First-principles data

| formula | system | functional | remark | ¹⁷O QCC (C_Q) [MHz] |
|---|---|---|---|---|
| low-density a-InGaZnO₄ (ρ = 5.24 g/cm³) | O atom (bonded to 1 In, 2 Ga and 1 Zn; 3.92 Å from the defect) at an O vacancy holding one H (charge -1; as H on metal; the missing O was bonded to 2 In and 2 Zn; nearest metals In at 1.5 Å, In at 2.1 Å, Zn at 2.5 Å, Zn at 2.6 Å and Ga at 3.9 Å) | HSE06 on r2SCAN geometries | such values missed their lab check; a learned potential made the glass; metals trap two of the electrons, and in HSE06 such forms are almost never as stable as charge +1 | 2.93 |
| In-Zn-O in the amorphous phase (In:Zn at. ratio 1:1) | O atom (bonded to 1 In and 3 Zn at 1.95 to 2.08 Å), defect-free quenched configuration #2 | LAK on r2SCAN geometries | such values missed their lab check; a learned potential made the glass | -3.01 |